Computed values

We ran r2SCAN on BaYZrPdAu (No. 63) and found that its energy of formation is -0.6 eV per atom.
We ran r2SCAN+rVV10 on La3MoAs5 (No. 14) and found that its energy of formation is -1.2 eV per atom.
We ran r2SCAN on BaSrIn2Se5 (No. 61) and found that its energy of formation is -1.5 eV per atom.
When Cr2Si (No. 62) is calculated with r2SCAN+rVV10, the energy of formation is -0.1 eV per atom.
When MnTiN2 (P63mc) is calculated with r2SCAN, the energy of formation is -1.2 eV per atom.
We ran r2SCAN on Cu2SiO4 (No. 88) and found that its energy of formation is -1.6 eV per atom.
When Sn2Sb2O5 (P2/m) is calculated with r2SCAN+rVV10, the energy of formation is -1.5 eV per atom.
We ran r2SCAN on Co2AlGe (No. 187) and found that its energy of formation is -0.1 eV per atom.
When SrScZrN3 (P4/nmm) is calculated with r2SCAN, the energy of formation is -1.5 eV per atom.
When Ni4AlSi3 (No. 146) is calculated with r2SCAN, the energy of formation is -0.5 eV per atom.
When BiInTe2 (No. 166) is calculated with rev-vdW-DF2, the energy of formation is -0.3 eV per atom.
We ran r2SCAN on Sc3AlCrN5 (No. 8) and found that its energy of formation is -1.8 eV per atom.
When Sc4FeSi (I422) is calculated with r2SCAN, the energy of formation is -0.3 eV per atom.
When Mg2FeV4O2(PO4)4(OH)2 (No. 2) is calculated with r2SCAN+U, the energy of formation is -2.5 eV per atom.
When Pd5Te3 (No. 59) is calculated with r2SCAN+rVV10, the energy of formation is -0.3 eV per atom.
When Mn3CrTe6 (No. 163) is calculated with r2SCAN, the energy of formation is -0.5 eV per atom.
When Bi3O4 (P1) is calculated with r2SCAN+rVV10, the energy of formation is -1.2 eV per atom.
When Fe11Co5 (No. 221) is calculated with r2SCAN, the energy of formation is -0.1 eV per atom.
We ran r2SCAN on Ba3YInSb4 (Pna21) and found that its energy of formation is -1.1 eV per atom.
When Sc2Rh5AlB2 (P4/mbm) is calculated with r2SCAN, the energy of formation is -1.0 eV per atom.
We ran r2SCAN+rVV10 on ZnAl2SnO5 (No. 4) and found that its energy of formation is -2.4 eV per atom.
When Ga6B (No. 221) is calculated with r2SCAN, the energy of formation is 0.2 eV per atom.
When LaBiPdS5 (No. 14) is calculated with r2SCAN+rVV10, the energy of formation is -1.0 eV per atom.
When BiMoS3 (No. 4) is calculated with r2SCAN+rVV10, the energy of formation is -0.7 eV per atom.
When Cs2BaI4 (No. 122) is calculated with r2SCAN, the energy of formation is -1.9 eV per atom.
We ran r2SCAN on YNb3O6 (Immm) and found that its energy of formation is -2.9 eV per atom.
We ran r2SCAN on Nb5Co4Ge (C2/m) and found that its energy of formation is -0.2 eV per atom.
We ran r2SCAN on YRuVO6 (P21/c) and found that its energy of formation is -2.5 eV per atom.
We ran r2SCAN on Y2Si (No. 62) and found that its energy of formation is -0.6 eV per atom.
We ran r2SCAN on Zn2ZrO4 (No. 166) and found that its energy of formation is -2.4 eV per atom.
We ran r2SCAN on Y4MnN5 (No. 63) and found that its energy of formation is -1.5 eV per atom.
We ran r2SCAN on Ca2La3RuPb3 (P63/mcm) and found that its energy of formation is -0.7 eV per atom.